Crystal, System, Method, Result
gas-phase silylation reaction Pt(CH3)2(cod) + Si2Cl6 ⟶ Pt(SiCl3)(CH3)(cod) + SiCl3CH3, "cod: 1,5-cyclooctadiene", ωB97X-D3(BJ), reacting Pt-C bond length in reactant 1 2.06 angstrom; Mayer bond order in reactant 1 of the Pt–C bond involved in the reaction 0.93; Hirshfeld charge of Pt in the first reactant 0.36 e; length of the reacting Si–Si bond in the second reactant 2.31 angstrom; Mayer bond index of the reacting Si–Si bond of the second reactant 0.90; Hirshfeld atomic charge of Si at the reaction center in reactant 2 0.24 e
PtH(CH3)(CO)2···AlH2(CH3) product complex formed by gas-phase ligand exchange between Pt(CH3)2(CO)2 and AlH3, spin multiplicity 1, ωB97X-D3(BJ), interatomic distance R(Pt-C) for the bond cleaved during the reaction 3.80 angstrom; Pt-C Mayer bond order (bond broken by the reaction) 0.00; interatomic distance R(Al-H) for the bond cleaved during the reaction 2.91 angstrom; Al-H Mayer bond order (bond broken by the reaction) 0.03; platinum–hydrogen distance for the bond that the reaction forms 1.58 angstrom; Mayer bond order (MBO) of the Pt–H bond created during the reaction 0.84
transition state of the gas-phase ligand exchange PtH2(CH3)Cp + AlH3 → PtH3Cp + AlH2(CH3), step 1 of 2 along the singlet reaction coordinate, ωB97X-D3(BJ), interatomic distance R(Pt-C) for the bond cleaved during the reaction 2.11 angstrom; Pt-C Mayer bond order (bond broken by the reaction) 0.76; interatomic distance R(Al-H) for the bond cleaved during the reaction 1.61 angstrom; Al-H Mayer bond order (bond broken by the reaction) 0.82; platinum–hydrogen distance for the bond that the reaction forms 2.31 angstrom; Mayer bond order (MBO) of the Pt–H bond created during the reaction 0.10
the gas-phase ligand exchange Pt(CH3)2(cod) + Zn(C2H5)2 → Pt(C2H5)(CH3)(cod) + Zn(C2H5)(CH3), "cod: 1,5-cyclooctadiene", ωB97X-D3(BJ), reacting Pt-C bond length in reactant 1 2.06 angstrom; Mayer bond order in reactant 1 of the Pt–C bond involved in the reaction 0.93; Hirshfeld charge of Pt in the first reactant 0.36 e; R_Zn–C (reacting bond in reactant 2) 1.96 angstrom; Mayer bond index for the Zn-C bond that reacts in the second reactant 0.97; net atomic charge of Zn in the second reactant from Hirshfeld analysis 0.48 e